Computed values

Formula & Space group & System & Method & Remark & Result \\
\hline
ordered Al$_{0.25}$Ga$_{0.75}$OF & #187 & - & DFT-PBEsol & - & elastic constant C33 410.5 GPa; elastic constant C44 50.09 GPa; Poisson's ratio (Hill average) 0.321; longitudinal speed of sound in a polycrystal 7.380 km/s; transverse speed of sound in a polycrystal 3.790 km/s; elastic Debye temperature 561.6 K \\
BaAgN$_{2}$ & #123 & at the lattice parameters of BaAgO$_{2}$ & HSE12s+SOC & - & density of states within about 0.2 eV of the Fermi level 0.649 states/eV per atom; mean Fermi velocity 2.834 10⁵ m/s \\
SrZn$_{2}$O$_{3}$ & #71 & - & DFT-PBEsol & - & volume 12 Å³/atom \\
YBiS2Se & P2/m & - & HSE06+D3(BJ) & - & shear modulus (Hill average) 23.30 GPa; Young's modulus (Hill average) 59.05 GPa; highest zone-centre vibration of the computed cell 283.9 cm⁻¹; energy of mixing from Bi2S2Se and Y2S2Se in the R-3m structure 3.869 meV/atom; Poisson's ratio (Hill average) 0.267 \\
GaAl$_{5}$P$_{6}$ & #115 & external pressure of 1 GPa & DFT-r2SCAN & doubtful: the differences between the cells may be largely numerical noise or rounding & lowest optical phonon at the zone centre (negative if imaginary) 86.41 cm⁻¹ \\
Ni$_{3}$O$_{8}$ & #148 & - & DFT-PBEsol & not the ground state & elastic constant C13 108.5 GPa; elastic constant C33 236.9 GPa; elastic constant C44 85.59 GPa; largest spin moment on one atom 0.954 μB; Poisson's ratio (Hill average) 0.294; longitudinal speed of sound in a polycrystal 7.018 km/s \\
V$_{4}$InZnC$_{2}$ & #187 & - & WC & - & volume 12 Å³/atom \\
WTaGeSi$_{3}$ & #8 & - & SOGGA11 & - & energy of formation -0.2 eV/atom \\
ordered Sc$_{0.2}$Al$_{0.8}$N & #119 & - & DFT-PBEsol & - & mean electron mass 0.45 m_e \\
NiWF$_{6}$ & #148 & - & HSE12s & - & net moment 0.0 μB/atom \\
CsRbK2I4 & P2/m & - & BEEF-vdW & - & lowest optical phonon at the zone centre (negative if imaginary) 25.52 cm⁻¹ \\
Sr$_{2}$NiAuP$_{2}$ & #187 & - & DFT-PBEsol & - & bulk modulus 79 GPa \\